## Cu3Mn3Te2O16 (Cm)
r²SCAN+U results
magnetisation: 0.35 T
spin polarisation at Fermi level: 100 %

## BaCoZn2Ge (P4/mmm)
r2SCAN meta-GGA results
magnetisation: 0.11 T
spin polarisation at Fermi level: 38 %

## Ba2NpO2(PO4)2 (C2/m)
r²SCAN+U results
magnetisation: 0.050 T

## Rb3LiCd2F9 (P-3m1)
r2SCAN meta-GGA results
magnetisation: 0.050 T
spin polarisation at Fermi level: -99 %

## Ba2PuAmO6 (Immm)
r²SCAN+U results
magnetisation: 0.61 T

## CuPuBr6 (C2/m)
r²SCAN+rVV10 results
magnetisation: 0.14 T

## Ni7Rh2Cu (P-1)
r2SCAN meta-GGA results
magnetisation: 0.71 T
spin polarisation at Fermi level: -68 %

## Ni6InAs (P4/mmm)
r2SCAN meta-GGA results
magnetisation: 0.038 T
spin polarisation at Fermi level: -42 %

## Na3HgF7 (Cm)
r2SCAN meta-GGA results
magnetisation: 0.15 T

## spinel MnCr2S4
r2SCAN meta-GGA results
magnetisation: 0.54 T
observed: saturation moment per atom = 0.171 μB (spinel, canted Yafet-Kittel spin structure)

## NaLiCe2S4 (Imma)
r2SCAN meta-GGA results
magnetisation: 0.12 T

## Rh5Pt3 (P4/mmm)
r2SCAN meta-GGA results
magnetisation: 0.022 T
spin polarisation at Fermi level: -6 %

## K2ScNpS4 (P2/m)
r²SCAN+rVV10 results
magnetisation: 0.23 T

## La3ZnIn (Cmcm)
r2SCAN meta-GGA results
magnetisation: 0.10 T
spin polarisation at Fermi level: 25 %

## NbNiP8 (P-31c)
r2SCAN meta-GGA results
magnetisation: 0.048 T
spin polarisation at Fermi level: -16 %

## Ti6Ga2C (Fm-3m)
r2SCAN meta-GGA results
magnetisation: 0.26 T
spin polarisation at Fermi level: -10 %